## gas-phase reaction BH2(NHMe) → BH3 + HN=CH2
PBE0-D3(BJ) results
remark: not checked against measurements
enthalpy of reaction at 298 K: 284.8 kJ mol⁻¹
ΔrS(298 K, 1 bar): 147 J/(mol K)

## gas-phase silylation Ti(N(CH3)2)2Cl2 + SiH4 → Ti(N(CH3)2)2(SiH3)Cl + HCl
PW6B95-D3(BJ)//ωB97X-D3(BJ) results
remark: not checked against measurements
ΔH_rxn at 298 K: 176.4 kJ mol⁻¹

## gas-phase reaction ZnH(iBu) → Zn + isobutane
ωB97M-V//PBE0-D3(BJ) results
remark: not checked against measurements
enthalpy of reaction at 298 K: -41.3 kJ mol⁻¹
reaction Gibbs free energy at 298 K and 1 bar: -72 kJ mol⁻¹
reaction Gibbs free energy at 500 K and 1 bar: -93 kJ mol⁻¹
reaction Gibbs free energy at 700 K and 1 bar: -114 kJ mol⁻¹

## vapor-phase oxidative addition (OA) step Co(CO)3 + H2 → CoH2(CO)3
r2SCAN-D4//ωB97X-D3(BJ) results
remark: the same calculation in ωB97M-V missed its lab check on transition metals' reaction enthalpies; a species has a lower, rearranged form; the path may end in a higher isomer of the product
ΔH_rxn at 298 K: 4.3 kJ mol⁻¹

## the gas-phase reaction Zn(iPr-amd)(C2H5) → ZnH(iPr-amd) + C2H4, iPr-amd: N,N'-diisopropylacetamidinate
optB88-vdW//PBE0-D3(BJ) results
remark: not checked against measurements
enthalpy of reaction at 298 K: 93.2 kJ mol⁻¹

## gas-phase reaction CH2C(OH)CHCO → CH2C(CH)OH + CO
PBE0-D3(BJ) results
remark: not checked against measurements; a species has a lower, rearranged form
enthalpy of reaction at 298 K: 306.6 kJ mol⁻¹
entropy change of the reaction at 298 K and 1 bar: 165 J/(mol K)

## the gas-phase oxidative addition Fe(CO)4 + H2 → FeH2(CO)4
CCSD(T)//ωB97X-D3(BJ) results
remark: the same calculation in ωB97M-V missed its lab check on transition metals' reaction enthalpies; a large T1 diagnostic
ΔH_rxn at 298 K: -113.8 kJ mol⁻¹

## exchange reaction Ti(CH3)Cl3(g) + BH3(g) → TiH(CH3)Cl2(g) + BH2Cl(g)
PBE0-D3(BJ)//ωB97X-D3(BJ) results
remark: not checked against measurements
ΔH_rxn at 298 K: 90.6 kJ mol⁻¹

## gas-phase proton-transfer reaction MoO2Br2 + CH3OH → MoO2(CH3O)Br + HBr
CCSD(T)//ωB97X-D3(BJ) results
remark: the same calculation in ωB97M-V missed its lab check on transition metals' reaction enthalpies
ΔH_rxn at 298 K: 13.0 kJ mol⁻¹

## gas-phase reaction Al(iBu)3 + H2O → Al(iBu)2(OH) + isobutane
ωB97M-V//PBE0-D3(BJ) results
remark: not checked against measurements
enthalpy of reaction at 298 K: -143.1 kJ mol⁻¹
reaction Gibbs free energy at 298 K and 1 bar: -152 kJ mol⁻¹
reaction Gibbs free energy at 500 K and 1 bar: -161 kJ mol⁻¹
reaction Gibbs free energy at 700 K and 1 bar: -169 kJ mol⁻¹

## exchange reaction TaCl5(g) + AlH3(g) → TaHCl4(g) + AlH2Cl(g)
PW6B95-D3(BJ)//ωB97X-D3(BJ) results
remark: not checked against measurements
ΔH_rxn at 298 K: -39.8 kJ mol⁻¹

## gas-phase reaction NbH3Cp2 → NbH3Cp + Cp
RPBE//PBE0-D3(BJ) results
remark: not checked against measurements
enthalpy of reaction at 298 K: 385.2 kJ mol⁻¹

## gas-phase reaction Al(CH3CH(CH2)CH3)Br2 → AlHBr2 + CH3C(CH2)CH3
rev-vdW-DF2//PBE0-D3(BJ) results
remark: the same calculation in ωB97M-V missed its lab check
enthalpy of reaction at 298 K: 103.3 kJ mol⁻¹

## gas-phase reaction CH3C(CH3)NC(CH3)O → CH3C(CH3)N + CH3CO
PBE0-D3(BJ) results
remark: not checked against measurements
enthalpy of reaction at 298 K: 318.6 kJ mol⁻¹
entropy change of the reaction at 298 K and 1 bar: 178 J/(mol K)

## gas-phase protolysis Cu(acac)2 + CH3OH → Cu(CH3O)(acac) + Hacac, Hacac: acetylacetone (enol), acac: acetylacetonate
r2SCAN-D4//ωB97X-D3(BJ) results
remark: the same calculation in ωB97M-V missed its lab check on transition metals' reaction enthalpies
ΔH_rxn at 298 K: 96.3 kJ mol⁻¹

## gas-phase proton-transfer reaction WOCl4 + HI → WOCl3I + HCl
ωB97M-V//ωB97X-D3(BJ) results
remark: this method missed its lab check on transition metals' reaction enthalpies
ΔH_rxn at 298 K: 12.1 kJ mol⁻¹
ΔG_rxn (100 °C, 1 bar): 8.3 kJ mol⁻¹
ΔG_rxn (200 °C, 1 bar): 7.5 kJ mol⁻¹
ΔG_rxn (300 °C, 1 bar): 6.6 kJ mol⁻¹
ΔG_rxn (400 °C, 1 bar): 5.8 kJ mol⁻¹

## exchange reaction SiH3N(CH3)2(g) + BCl3(g) → SiH2ClN(CH3)2(g) + BHCl2(g)
PW6B95-D3(BJ)//ωB97X-D3(BJ) results
remark: not checked against measurements
ΔH_rxn at 298 K: -40.3 kJ mol⁻¹

## the gas-phase ligand exchange BCl3 + AlI3 → BCl2I + AlClI2
PBE0-D3(BJ)//ωB97X-D3(BJ) results
remark: not checked against measurements
ΔH_rxn at 298 K: 20.2 kJ mol⁻¹

## addition reaction WO2Cl2 + H2 → WH(O)(OH)Cl2 in the gas phase
PBE0-D3(BJ)//ωB97X-D3(BJ) results
remark: not checked against measurements
ΔH_rxn at 298 K: 31.7 kJ mol⁻¹

## gas-phase reaction In(NMe2)3 + H2O → In(NMe2)2(OH) + HNMe2
ωB97M(2)//PBE0-D3(BJ) results
remark: not checked against measurements
enthalpy of reaction at 298 K: -27.9 kJ mol⁻¹

## gas-phase reaction RuCp(allyl)(CO) + NH3 → Ru(allyl)(NH2)(CO) + CpH
PBE0-D3(BJ) results
remark: not checked against measurements
enthalpy of reaction at 298 K: 216.0 kJ mol⁻¹
ΔrS(298 K, 1 bar): 40 J/(mol K)

## gas-phase proton-transfer reaction Ni(CH2CHCH2)2 + CH3OH → Ni(CH2CHCH2)(CH3O) + CH3CHCH2
r2SCAN-D4//ωB97X-D3(BJ) results
remark: the same calculation in ωB97M-V missed its lab check on transition metals' reaction enthalpies
ΔH_rxn at 298 K: 65.5 kJ mol⁻¹

## gas-phase reaction Ni(Me-amd)2 → Ni(CH3NCNCH3)(Me-amd) + CH3, Me-amd: N,N'-dimethylacetamidinate
r2SCAN+rVV10//PBE0-D3(BJ) results
remark: not checked against measurements
enthalpy of reaction at 298 K: 308.6 kJ mol⁻¹

## gas-phase reaction HfCl4 + SiH3OH → Hf(OSiH3)Cl3 + HCl, second reactant: a molecular model of a lone silanol, in its smallest model; surface modeled: silica
PW6B95-D3(BJ)//ωB97X-D3(BJ) results
remark: not checked against measurements
ΔH_rxn at 298 K: -13.6 kJ mol⁻¹